First-principles data

ordered Cu2Te0.5Se2.5 [I4/m]; PBEsol; density of states within about 0.2 eV of the Fermi level 0.489 states/eV per atom